Computed values

According to MACE-MPA-0 (machine-learned potential), CsNa2AgO2 in I4/mmm (remark: without LO-TO splitting) has a top optical phonon of 479 cm⁻¹. According to optPBE-vdW, V2Cr2Al5 in Immm ((001) biaxial strain, ε∥ = +2%, ε⊥ = 0) has a net moment of 0.20 μB per atom. According to DFT-HSE06, MnFe2PdPt2 in P4mm (remark: not the ground state; doubtful: the cell isn't fully relaxed) has an energy of formation of -0.54 eV per atom. At the DFT-r2SCAN level, ScTi2Fe3 in P4/mmm (remark: doubtful: it includes the strain energy of another functional's geometry) shows an energy of formation of -0.08 eV per atom. At the HSE06+D3(BJ) level, W2MoS2Se2Te2 in P3m1 shows an onset of strong absorption (10 per μm) of 1.627 eV, a reflectance at 589 nm of 38.54 %, a refractive index at 589 nm of 3.962, an extinction coefficient at 589 nm of 1.078, a refractive index at 193 nm of 1.793 and an extinction coefficient at 193 nm of 2.262. According to PET-OMat-S (machine-learned potential), VCuCd2 in P4/mmm (remark: not the ground state) has a lowest optical phonon at the zone centre (negative if imaginary) of 87.12 cm⁻¹. According to TASK, AgCd2SbSe4 in Cm (remark: doubtful) has a mean electron mass of 0.49 electron masses. At the DFT-r2SCAN level, LaNiRuGe2 in P4/nmm shows a volume of 17.8 Å³ per atom. According to AM05, CoNiAl2 in Fm-3m has a volume of 11.6 Å³ per atom. At the optB88-vdW level, ordered Hg0.5Cd0.5S0.5Te0.5 in R3m shows a bulk modulus of 41 GPa. According to DFT (LDA), TiPtPb in F-43m has an energy of formation of -0.55 eV per atom. According to DFT-PBEsol, TiRu4In in F-43m has a bulk modulus of 230 GPa. According to SG4, BaAuSn in P-6m2 has a density of states within about 0.2 eV of the Fermi level of 0.458 states/eV per atom and a mean Fermi velocity of 5.061 10⁵ m/s. According to DFT-r2SCAN, CoRu2Al2 in Imm2 has a density of states within about 0.2 eV of the Fermi level of 0.664 states/eV per atom. At the r²SCAN+rVV10 level, Tl2FeSe2 in Ibam (remark: not the ground state; doubtful) shows a hole mass (harmonic mean over directions) of 0.747 m_e. According to DFT (LDA), Co2FeSi in Fm-3m has a volume of 10.3 Å³ per atom.